Computed values

Calculations on LiPbClF2 (Cmcm) with r²SCAN shifted to the HSE06 gap + spin-orbit coupling yield a refractive index n along [100] at λ = 589 nm of 1.95, a refractive index at 589 nm for light polarized along b of 1.84 and a refractive index nc at 589 nm of 1.92. Calculations on tetragonal Ba4P2Se (I41/amd) with r²SCAN+rVV10 shifted to the HSE06 gap yield a refractive index for 589 nm light polarised normal to the c axis of 3.11 and a refractive index nc at 589 nm of 3.56. With r²SCAN+U shifted to the HSE06 gap, we obtain for triclinic FeNbF6 (P-1) a refractive index n along [100] at λ = 589 nm of 1.60, an index of refraction at 589 nm for light polarized almost perpendicular to the ac-plane of 1.62 and a refractive index (589 nm, 27° from c) of 1.67. With r²SCAN shifted to the HSE06 gap + spin-orbit coupling, we obtain for trigonal TlAgTeBr6 (P312) a refractive index for 589 nm light polarised normal to the c axis of 2.70 and a refractive index nc at 589 nm of 2.63. Calculations on monoclinic MgCo2Cl6 (C2/m) with r²SCAN+U+rVV10 shifted to the HSE06 gap yield a refractive index nc at 589 nm of 1.76, a refractive index n at 589 nm for polarisation normal to (100) of 1.78 and a refractive index at 589 nm for light polarized along b of 1.78. Calculations on monoclinic Mn2ScTaO6 (P21/c) with r²SCAN+U shifted to the HSE06 gap yield a refractive index (589 nm, 52° from c) of 2.14, a refractive index at 589 nm for light polarized along b of 2.17 and an index of refraction at 17° to the a-axis for a wavelength of 589 nm of 2.17. Calculations on Ga2CrCl8 (C2/m) with r²SCAN+U+rVV10 shifted to the HSE06 gap yield a refractive index at 589 nm for light polarized along b of 1.70, an index of refraction at 43° to the a-axis for a wavelength of 589 nm of 1.74 and a refractive index (589 nm, 42° from c) of 1.77. With r²SCAN shifted to the HSE06 gap, we obtain for monoclinic BaYCuS3 (P21/m) an index of refraction at 25° to the a-axis for a wavelength of 589 nm of 2.43, a refractive index at 589 nm for light polarized along b of 2.53 and a refractive index (589 nm, 41° from c) of 2.57. Calculations on monoclinic Cs2Li2PuO4 (C2/m) with r²SCAN shifted to the HSE06 gap yield a refractive index at 589 nm nearly normal to the ab plane of 1.85, an index of refraction at 29° to the a-axis for a wavelength of 589 nm of 1.93 and a refractive index at 589 nm in a direction 28° from the b axis of 1.93. Calculations on K3Sm(BO3)2 (Pnma) with r²SCAN shifted to the HSE06 gap yield a refractive index n along [100] at λ = 589 nm of 1.66, a refractive index at 589 nm for light polarized along b of 1.64 and a refractive index nc at 589 nm of 1.67. With r²SCAN+U shifted to the HSE06 gap, we obtain for trigonal PaHfMoO6 (P-31c) a refractive index for 589 nm light polarised normal to the c axis of 2.35 and a refractive index nc at 589 nm of 2.15. Calculations on monoclinic C14H20ClN (P21) with r²SCAN+rVV10 shifted to the HSE06 gap yield an index of refraction at 19° to the a-axis for a wavelength of 589 nm of 1.67, a refractive index at 589 nm for light polarized along b of 1.71 and a refractive index (589 nm, 31° from c) of 1.76.